crystal	system	theory	remark	result
amorphous InGaZnO4	O atom (bonded to 2 In and 1 Ga; to 3 In and 1 Ga without the defect; 2.36 Å from the defect) at an O vacancy holding one H (charge +1; as H on metal; the missing O was bonded to 3 In and 1 Ga; nearest metals In at 1.9 Å, In at 2.1 Å, Ga at 2.4 Å, In at 2.4 Å and Ga at 3.3 Å)	HSE06 on r2SCAN geometries	such values missed their lab check; a learned potential made the glass; includes a lasting rearrangement of the glass	¹⁷O quadrupolar coupling constant C_Q 6.21 MHz
amorphous In-Zn oxide (In:Zn = 1:3)	O atom (bonded to 2 In and 2 Zn; 3.80 Å from the defect) at an O vacancy holding one H (charge +1; as H on metal; the missing O was bonded to 2 In and 2 Zn; nearest metals Zn at 1.8 Å, Zn at 2.3 Å, In at 2.5 Å, In at 2.6 Å and Zn at 2.8 Å)	LAK on r2SCAN geometries	such values missed their lab check; a learned potential made the glass	¹⁷O quadrupolar coupling constant C_Q 1.90 MHz
a-InGaZnO (In:Ga:Zn = 1:1:4)	O atom (neighbours Ga at 1.85 Å (which has 3 O), Ga at 1.90 Å (4 O), In at 2.14 Å (5 O); 2.93 Å from the defect) at an O vacancy holding one H (charge -1; as H on metal; the missing O was bonded to 1 Ga and 3 Zn; nearest metals Ga at 1.7 Å, Zn at 2.0 Å, Zn at 2.5 Å, Zn at 2.6 Å and Zn at 3.3 Å)	r²SCAN	such values missed their lab check; a learned potential made the glass; it may ionize in a larger cell; metals trap two of the electrons, and in HSE06 such forms are almost never as stable as charge +1; includes a lasting rearrangement of the glass	¹⁷O quadrupolar coupling constant C_Q 5.07 MHz; EFG asymmetry parameter η 0.38
non-crystalline In2O3	O atom (bonded to 4 In; 3.13 Å from the defect) at interstitial H (charge -1; as a hydroxyl; nearest metals In at 2.6 Å, In at 2.6 Å, In at 2.8 Å, In at 2.9 Å and In at 3.0 Å)	r²SCAN	such values missed their lab check; a learned potential made the glass; it may ionize in a larger cell; metals trap two of the electrons, and in HSE06 such forms are almost never as stable as charge +1; includes a lasting rearrangement of the glass	¹⁷O quadrupolar coupling constant C_Q -2.32 MHz; EFG asymmetry parameter η 0.45
amorphous In-Zn oxide (In:Zn = 5:1)	O atom (bonded to 3 In and 1 Zn; 3.06 Å from the defect) at an O vacancy (charge +2; the missing O was bonded to 4 In; nearest metals In at 2.1 Å, In at 2.2 Å, In at 2.3 Å, In at 2.3 Å and In at 3.4 Å)	LAK on r2SCAN geometries	such values missed their lab check; a learned potential made the glass; includes a lasting rearrangement of the glass; the sign means little, as η is near 1	¹⁷O quadrupolar coupling constant C_Q -2.50 MHz
a-InGaZnO (In:Ga:Zn = 5:1:3)	O atom (bonded to 4 In; 3.73 Å from the defect) at an O vacancy holding one H (charge +1; as H on metal; the missing O was bonded to 1 Ga and 2 Zn; nearest metals Ga at 1.9 Å, Zn at 2.0 Å, Zn at 2.3 Å, In at 3.0 Å and Ga at 3.4 Å)	LAK on r2SCAN geometries	such values missed their lab check; a learned potential made the glass	¹⁷O quadrupolar coupling constant C_Q -1.47 MHz
a-InGaZnO (In:Ga:Zn = 5:1:6)	O atom (bonded to 2 In and 2 Zn; 2.82 Å from the defect) at an O vacancy holding one H (charge +1; as H on metal; the missing O was bonded to 1 In, 1 Ga and 2 Zn; nearest metals Ga at 1.8 Å, Zn at 2.0 Å, In at 2.1 Å, Zn at 2.7 Å and Zn at 3.0 Å)	r²SCAN	such values missed their lab check; a learned potential made the glass	¹⁷O quadrupolar coupling constant C_Q 2.54 MHz; EFG asymmetry parameter η 0.52
amorphous oxide of In and Ga in the atomic ratio 1:5	O atom (bonded to 4 Ga at 1.89 to 2.10 Å), non-defective cell, melt-quench realization 1	LAK on r2SCAN geometries	such values missed their lab check; a learned potential made the glass	¹⁷O quadrupolar coupling constant C_Q -3.07 MHz
a-InGaZnO (In:Ga:Zn = 10:1:1)	O atom (bonded to 3 In and 1 Zn; to 2 In and 1 Zn without the defect; 2.46 Å from the defect) at interstitial H (charge -1; as H on metal; nearest metals In at 1.9 Å, In at 2.0 Å, Ga at 2.8 Å, Ga at 3.0 Å and In at 3.1 Å)	r²SCAN	such values missed their lab check; a learned potential made the glass; usually not the lowest form at this charge	¹⁷O quadrupolar coupling constant C_Q -3.38 MHz; EFG asymmetry parameter η 0.27
a-InGaZnO (In:Ga:Zn = 1:1:2)	O atom (bonded to 1 In and 2 Ga; to 1 In, 1 Ga and 1 Zn without the defect; 3.60 Å from the defect) at an O vacancy (charge +2; the missing O was bonded to 2 Ga and 1 Zn; nearest metals Ga at 1.7 Å, Zn at 1.9 Å, Ga at 1.9 Å, Zn at 3.3 Å and In at 3.3 Å)	HSE06 on r2SCAN geometries	such values missed their lab check; a learned potential made the glass; the structure isn't a minimum in HSE06; includes a lasting rearrangement of the glass	¹⁷O quadrupolar coupling constant C_Q 3.68 MHz
a-InGaZnO (In:Ga:Zn = 4:2:3)	O atom (bonded to 1 In, 2 Ga and 1 Zn; 2.77 Å from the defect) at interstitial H (charge +1; as a hydroxyl; nearest metals In at 2.7 Å, Ga at 2.7 Å, In at 2.8 Å, In at 2.8 Å and Ga at 3.2 Å)	r²SCAN	such values missed their lab check; a learned potential made the glass	¹⁷O quadrupolar coupling constant C_Q 3.57 MHz; EFG asymmetry parameter η 0.71
a-InGaZnO (In:Ga:Zn = 3:1:2)	O atom (bonded to 2 Ga and 1 Zn; to 1 In and 2 Ga without the defect; 1.88 Å from the defect) at interstitial H (charge -1; as a hydroxyl; nearest metals Zn at 2.2 Å, In at 2.5 Å, In at 2.7 Å, Ga at 3.3 Å and Ga at 3.3 Å)	LAK on r2SCAN geometries	such values missed their lab check; a learned potential made the glass; the structure isn't a minimum in HSE06; it may ionize in a larger cell; metals trap two of the electrons, and in HSE06 such forms are almost never as stable as charge +1; includes a lasting rearrangement of the glass	¹⁷O quadrupolar coupling constant C_Q 3.92 MHz
a-InGaZnO (In:Ga:Zn = 2:1:1)	O atom (bonded to 2 In and 1 Zn at 1.92 to 2.13 Å), non-defective cell, melt-quench realization 2	r²SCAN	such values missed their lab check; a learned potential made the glass	¹⁷O quadrupolar coupling constant C_Q 6.21 MHz; EFG asymmetry parameter η 0.50
a-InGaZnO (In:Ga:Zn = 1:3:2)	O atom (bonded to 2 Ga and 1 Zn at 1.87 to 1.96 Å), non-defective cell, melt-quench realization 2	HSE06 on r2SCAN geometries	such values missed their lab check; a learned potential made the glass	¹⁷O quadrupolar coupling constant C_Q 5.54 MHz
amorphous In-Ga-Zn oxide (In:Ga:Zn = 3:1:1)	O atom (bonded to 2 In and 1 Ga; 2.52 Å from the defect) at an O vacancy holding one H (charge -1; as H on metal; the missing O was bonded to 2 In and 1 Zn; nearest metals Ga at 1.1 Å, Zn at 1.8 Å, Zn at 2.0 Å, In at 3.3 Å and Zn at 3.4 Å)	r²SCAN	such values missed their lab check; a learned potential made the glass; it may ionize in a larger cell; metals trap two of the electrons, and in HSE06 such forms are almost never as stable as charge +1	¹⁷O quadrupolar coupling constant C_Q 5.24 MHz; EFG asymmetry parameter η 0.62
amorphous oxide of In and Ga in the atomic ratio 1:1	O atom (bonded to 1 In and 3 Ga; 2.81 Å from the defect) at interstitial H (charge -1; as H on metal; nearest metals Ga at 1.5 Å, In at 1.9 Å, In at 3.1 Å, Ga at 3.2 Å and Ga at 3.2 Å)	HSE06 on r2SCAN geometries	such values missed their lab check; a learned potential made the glass; usually not the lowest form at this charge	¹⁷O quadrupolar coupling constant C_Q -2.77 MHz
a-InGaZnO (In:Ga:Zn = 2:1:2)	O atom (bonded to 2 In, 1 Ga and 1 Zn; 3.05 Å from the defect) at an O vacancy holding two H (charge 0; as two H on metals; the missing O was bonded to 3 In and 1 Ga; nearest metals Ga at 1.9 Å, In at 2.3 Å, In at 2.6 Å, In at 2.6 Å and Ga at 3.3 Å)	r²SCAN	such values missed their lab check; a learned potential made the glass	¹⁷O quadrupolar coupling constant C_Q -2.88 MHz; EFG asymmetry parameter η 0.35
a-InGaZnO (In:Ga:Zn = 2:3:1)	O atom (bonded to 2 In, 1 Ga and 1 Zn; 3.45 Å from the defect) at interstitial H (charge +1; as a hydroxyl; nearest metals Ga at 2.4 Å, Zn at 2.8 Å, In at 2.8 Å, In at 3.4 Å and In at 3.5 Å)	LAK on r2SCAN geometries	such values missed their lab check; a learned potential made the glass	¹⁷O quadrupolar coupling constant C_Q 3.09 MHz
a-InGaZnO (In:Ga:Zn = 1:2:1)	O atom (bonded to 2 Ga and 1 Zn; 2.93 Å from the defect) at interstitial H (charge -1; as H on metal; nearest metals Ga at 1.5 Å, Ga at 2.7 Å, In at 2.8 Å, Ga at 3.0 Å and Ga at 3.0 Å)	r²SCAN	such values missed their lab check; a learned potential made the glass; usually not the lowest form at this charge; includes a lasting rearrangement of the glass	¹⁷O quadrupolar coupling constant C_Q 5.19 MHz; EFG asymmetry parameter η 0.32
a-InGaZnO (In:Ga:Zn = 3:2:1)	O atom (bonded to 1 In, 2 Ga and 1 Zn; 2.82 Å from the defect) at an O vacancy (charge 0; the missing O was bonded to 2 In, 1 Ga and 1 Zn; nearest metals Zn at 1.7 Å, Ga at 1.7 Å, In at 2.6 Å, In at 3.0 Å and In at 3.7 Å)	r²SCAN	such values missed their lab check; a learned potential made the glass	¹⁷O quadrupolar coupling constant C_Q 1.90 MHz; EFG asymmetry parameter η 0.52
amorphous oxide of In and Ga in the atomic ratio 2:1	O atom (bonded to 1 In and 2 Ga at 1.91 to 2.16 Å), non-defective cell, melt-quench realization 2	r2SCAN with semicore states	such values missed their lab check; a learned potential made the glass	¹⁷O quadrupolar coupling constant C_Q 3.93 MHz
amorphous oxide of In and Zn in the atomic ratio 1:1	O atom (bonded to 3 In and 1 Zn at 1.92 to 2.20 Å), non-defective cell, melt-quench realization 3	HSE06 on r2SCAN geometries	such values missed their lab check; a learned potential made the glass	¹⁷O quadrupolar coupling constant C_Q -1.17 MHz
a-InGaZnO (In:Ga:Zn = 2:2:1)	O atom (bonded to 1 In, 1 Ga and 2 Zn at 1.89 to 2.24 Å), non-defective cell, melt-quench realization 3	LAK on r2SCAN geometries	such values missed their lab check; a learned potential made the glass	¹⁷O quadrupolar coupling constant C_Q -2.58 MHz
amorphous oxide of Ga and Zn in the atomic ratio 1:1	O atom (bonded to 2 Ga and 1 Zn at 1.83 to 2.05 Å) (the lower in coupling of 2 such), non-defective cell, melt-quench realization 1	HSE06 on r2SCAN geometries	such values missed their lab check; a learned potential made the glass	¹⁷O quadrupolar coupling constant C_Q 5.11 MHz